Task: estimate the B3LYP-D4/C-PCM with 12 explicit outer waters result for aqueous [Ag(S2O3)2]³⁻ (linear, singlet, ligand bound by 2 S; ligand, in any protonation state: thiosulfate).
Answer: mean bond length from Ag to the ligand's S 2.401 Å, number of hydrogen bonds donated to the outer waters 0.00 and number of hydrogen bonds accepted from the outer waters 11